## aminated monoclinic HfO2(001), with 3.8 bridging NH2 and 3.8 bridging OH per nm², after replacing 2.8 NH2 per nm² by Br, 1.05 nm² cell
r²SCAN+rVV10 results
remark: from a provisional projection; the starting surface has a lower form
mean Br-Hf ICOHP (added Br bonded to 1 Hf): -3.96 eV
mean Br-Hf bond order ICOBI (added Br bonded to 1 Hf): 0.71